MgPb₄Se₅ (R3̄m) by r2SCAN shifted to the HSE06 gap with spin–orbit coupling → theoretical onset above band gap 0.43 eV, onset of direct absorption at 10 per μm 1.45 eV, direct absorption at 589 nm 36 per μm, efficiency of an ideal solar cell 0.5 μm thick by direct absorption 2.2 %
NScSnTi (P6₃mc) by r²SCAN → colour CIELAB (L*) 76, colour CIELAB (a*) 0.00, colour CIELAB (b*) 1, colour CIELAB (C*) 1
Mg₂Te₃Zn (Cc) by r2SCAN+rVV10 → mean Bader charge (Mg) 1.60 e, mean Bader charge (Zn) 0.63 e, mean Bader charge (Te) -1.28 e
Br₆InIr (C2) by HSE → theoretical band gap 3.16 eV
La2NiRh3Sn4 (P-4m2) by r²SCAN → interband ε2 (3 eV) 8.1, interband ε2 (5 eV) 7.4
ICl₃ (iodine trichloride) (P1̄) by r2SCAN+rVV10 → bulk over shear modulus 1.68, longitudinal sound speed 2.61 km/s, transverse sound speed 1.51 km/s, mean sound speed 1.67 km/s, Debye temperature 161 K, minimum lattice thermal conductivity 0.33 W/(m K)
O₁₂S₃Sn₂ (P1̄) by r²SCAN → hole mass (at 18° from the normal to the ab plane) 1.1 m_e, hole mass (at 19° from a) 3.6 m_e
EuFeOSe (P4/nmm), 151Eu Mössbauer resonance by r²SCAN → isomer shift against EuF3 (Eu) -2.5 mm/s
Sc2GaTe (Cmcm) by r²SCAN → electrons per atom (filled shells, Te 5s) 1.7, band centre from the Fermi level (filled shells, Te 5s) -12.38 eV, electrons per atom (filled shells, Te 5p) 4.7, band centre from the Fermi level (filled shells, Te 5p) -4.02 eV
ClH₃Sr₂ (P3̄m1) by r²SCAN → formation energy -1.23 eV/atom
Al₃Ca₃CuSn₂ (P6̄2m) by r²SCAN → plasma frequency 2.98 eV, rms Fermi velocity 5.55 ×10⁵ m/s, resistivity times mean free path 32.8 ×10⁻¹⁶ Ω m², lowest plasma frequency 2.98 eV, highest plasma frequency 2.99 eV, resistivity times mean free path along best axis 29.6 ×10⁻¹⁶ Ω m²
Ra4PbO5 (I4) by r2SCAN shifted to the HSE06 gap → refractive index at 589 nm (across c) 2.21, refractive index at 589 nm (along c) 2.14